DFT results

Within DFT-r2SCAN, monoclinic CuBi2S4 (copper bismuth sulfide) [C2/m, #12] is found to have an average distance d_avg from Cu to the 2 nearest atoms of 2.263 angstrom.
monoclinic Sr4Li4Cu3AgO8 [Pm, #6] was studied in DFT-HSE06, where its average distance d_avg from Cu to the 2 nearest atoms equals 1.836 angstrom and its average distance d_avg from Ag to the 2 nearest atoms equals 2.129 angstrom.
orthorhombic BaCuAuP4 (barium copper gold phosphide) [Fdd2, #43] was studied in DFT-r2SCAN, where its average distance d_avg from Cu to the 2 nearest atoms equals 2.231 angstrom.